Simulation summary

crystal  functional  refractive index anisotropy (Δn)  refr. index
rhombohedral perovskite CsGeI3  r2SCAN, of the electrons alone, at long wavelengths  0.024  2.596